1. GaAl7Ge8O28 (space group P1): HSE06 magnetic moment per atom 0.00 μB per atom
2. Mg24Zn8Te31S (space group R3m): HSEsol calculated bandgap energy 2.66 eV
3. (0001)-oriented MnPdGe surface (space group P-62m): RPBE *OH adsorption energy ΔE from RPBE -1.01 eV
4. PdSi7O16 (space group C2): r²SCAN volume per atom 15.1 Å^3/atom
5. PdSeO4 (space group C2/c): HSE06 calculated bandgap energy 3.26 eV
6. La2Co2Te (space group P63/mmc), (0001) surface: r²SCAN H adsorption energy (r2SCAN) -0.63 eV, E_ads of CH3 (r2SCAN) 0.12 eV, r²SCAN adsorption energy difference ΔE_H − ΔE_CH3 -0.75 eV
7. Y16Rh15Sn (space group Fm-3m), (211) surface: r²SCAN surface formation energy 1.38 J m-2
8. (017)-oriented Nb3B4 surface (space group Immm): r²SCAN surface formation energy 3.09 J m-2